Simulation summary

* *C2H5 + *O → *CH3CH + *OH on Ru(0001): RPBE//rev-vdW-DF2 ΔE‡ from the separately adsorbed reactants 1.38 eV